DFT results

PBEsol gives substitutional K on the Rb site in RbCdScN2 in Pmm2 (1 in 6) (remark: doubtful: it includes the strain energy of another functional's geometry) a substitution energy of 0.04 eV.
SevenNet-l3i5 (machine-learned potential) gives the point defect O$_{Cl}$ in B2 cesium chloride (1 in 16) a substitution energy of 3.25 eV.
r²SCAN+rVV10 predicts that the point defect Ge$_{In}$ (next to 1 In and 3 Te) in In$_3$GaTe$_2$Se$_2$ in P3m1, no. 156 (1 in 12) (remark: doubtful: it includes the strain energy of another functional's geometry) has a substitution energy of 1.43 eV.
r²SCAN predicts that the point defect Se$_{As}$ (site 1 of 2) in Al$_3$P$_2$As in P1, no. 1 (1 in 4) (remark: doubtful: it includes the strain energy of another functional's geometry) has a substitution energy of 0.51 eV.